Calculated properties

| Crystal | Space group | Method | Remark | Site magnetic moment (max.) [Bohr magnetons] | Saturation magnetisation μ_0M_s [T] | Magnitude of the spin polarization at the Fermi level [%] | Magnetic energy difference ΔE = E_other − EFM (lowest-energy other order) [meV per magnetic atom] |
|---|---|---|---|---|---|---|---|
| GeIr2O7 | P21/c, #14 | r2SCAN+rVV10 | - | 0.71 | 0.00 | 0.00 | -111 |
| BaIr2O5 | P-1, #2 | r²SCAN | the magnetic order is undecided | 0.29 | 0.00 | 0.00 | -3 |